With WC, we obtain for Ti3Ru2Fe intermetallic [P4/mmm, #123] (at 12 GPa) a mean density of states in a window of roughly ±0.2 eV centred on EF of 0.320 states/eV per atom. Calculations on cobalt gallium germanide (CoGaGe) [P4/nmm, #129] with DFT-LDA yield a mean density of states in a window of roughly ±0.2 eV centred on EF of 0.616 states/eV per atom and a spin polarization near EF of 6.02 %.